When an SnS-type monolayer of SiGeS2 (Si and S above, Ge and S below) (in a form with the polar displacement along the diagonal, on its own relaxed lattice) is calculated with LDA (remark: not checked against measurements; the gap closes away from the polar form, so it's sensitive to the k-mesh), the energy difference ΔE relative to the polar phase is 54.98 meV per 4-atom cell.
We ran GGA-PBEsol on a monolayer of SnS-type SnSiS$_{2}$ whose upper sublayer holds Si and S and whose lower sublayer holds Sn and S (PE phase, fixed FE cell) (remark: not checked against measurements; the gap closes away from the polar form, so it's sensitive to the k-mesh) and found that its energy difference ΔE relative to the polar phase is 453.90 meV per 4-atom cell.
When a SnS-type single-layer SnGeSSe (top sublayer Ge + S, bottom sublayer Sn + Se) (PE phase, fixed FE cell) is calculated with LDA (remark: not checked against measurements), the energy difference ΔE relative to the polar phase is 178.46 meV per 4-atom cell.
We ran LDA on 2D Si$_{2}$SSe (SnS prototype), top Si+S, bottom Si+Se (displacement oriented along the diagonal, cell and atoms relaxed) (remark: not checked against measurements; the gap closes away from the polar form, so it's sensitive to the k-mesh; the gap closes, so it's sensitive to the k-mesh) and found that its energy difference ΔE relative to the polar phase is 34.50 meV per 4-atom cell.